DFT results

rVV10 run on Al1 Ga2 In3 Se6, freestanding sheet, +4.8% in-plane biaxial strain (remark: doubtful) finished: electron affinity = 5.23 eV
DFT (PBE) run on ordered MoS1.5Se0.5, freestanding sheet (remark: doubtful) finished: electron affinity = 5.30 eV
DFT (PBE) run on Mo2Se3S, sheet (remark: doubtful) finished: electron affinity = 4.12 eV
DFT (PBEsol) run on Bi3 Ge2 Sb1 Te8, freestanding sheet, -1.5% in-plane biaxial strain finished: electron affinity = 3.98 eV
DFT (PBE) run on H2 Mg2 O3, freestanding sheet, +1.5% in-plane biaxial strain finished: electron affinity = 1.14 eV
DFT (PBEsol) run on GaS, sheet, on the lattice of GaSe finished: electron affinity = 4.54 eV
HSE03 run on Cl1 Ga2 I1 Te2, freestanding sheet, +1.5% in-plane biaxial strain (remark: doubtful) finished: electron affinity = 4.25 eV
DFT (PBE) run on TiSeTe, sheet finished: electron affinity = 5.32 eV
DFT (PBE) run on Bi1 Sb3 Se2 Te4, freestanding sheet, +1% in-plane biaxial strain finished: electron affinity = 4.62 eV
DFT (PBEsol) run on MoSeTe, sheet (remark: doubtful) finished: electron affinity = 4.15 eV
DFT (LDA) run on S1 Se5 Sn3, freestanding sheet, -1% in-plane biaxial strain finished: electron affinity = 5.51 eV
HSE06+D3(BJ) run on As1 Ge1 Se1, freestanding sheet, +1% in-plane biaxial strain finished: electron affinity = 3.51 eV
HSE03 run on Bi1 I1 Te1, freestanding sheet (remark: doubtful) finished: electron affinity = 4.26 eV
revPBE+D3(BJ) run on Bi1 Sb1 Se3, freestanding sheet finished: electron affinity = 4.50 eV
hybrid DFT (HSE06) run on Bi4 Ge1 Sn1 Te8, freestanding sheet finished: electron affinity = 4.28 eV
LAK run on Sn2STe, sheet, +1% biaxial strain in its plane finished: electron affinity = 3.29 eV
DFT (r2SCAN) run on Bi2 Ge1 Te4, freestanding sheet, +2% in-plane biaxial strain (remark: doubtful) finished: electron affinity = 4.51 eV
DFT (PBE) run on ordered Sb2S1.5Se1.5, freestanding sheet, +1% in-plane biaxial strain (remark: doubtful) finished: electron affinity = 4.65 eV
hybrid DFT (HSE06) run on Ga1 In5 Se2 Te4, freestanding sheet, +3% in-plane biaxial strain finished: electron affinity = 4.05 eV
MS2 run on ordered In0.5Ga0.5S, freestanding sheet, in-plane uniaxial ε = +3%, ⊥ shortest lattice translation (remark: doubtful) finished: electron affinity = 4.18 eV
revPBE run on Ge1 Hf1 Si1 Sn1 Te8, freestanding sheet (remark: doubtful) finished: electron affinity = 4.54 eV
DFT (PBEsol) run on Sb2 Te3, freestanding sheet finished: electron affinity = 4.26 eV
DFT (PBE) run on Ga2 In2 Se3 Te1, freestanding sheet, +0.75% in-plane biaxial strain (remark: doubtful) finished: electron affinity = 4.14 eV
DFT (r2SCAN) run on B1 P1, freestanding sheet finished: electron affinity = 4.18 eV
DFT (PBE) run on GeBiSbTe4, sheet finished: electron affinity = 4.18 eV
DFT (PBE) run on Bi2 Se4 Sn1, freestanding sheet (remark: doubtful) finished: electron affinity = 4.62 eV
DFT (PBEsol) run on Hg1 I2, freestanding sheet finished: electron affinity = 4.20 eV
DFT (r2SCAN) run on Bi1 Sb1 Te3, freestanding sheet finished: electron affinity = 4.36 eV
TPSS run on Br1 N1 Zr1, freestanding sheet, -1% in-plane biaxial strain finished: electron affinity = 4.51 eV
HSE06@PBE run on Hf3 S4 Se2, freestanding sheet, +0.75% in-plane biaxial strain finished: electron affinity = 4.58 eV
HSE06@PBE run on Hf1 S2 Se2 Zr1, freestanding sheet finished: electron affinity = 4.86 eV
RPBE+D3 run on BiSb3Te6, sheet, +3% biaxial strain in its plane finished: electron affinity = 4.46 eV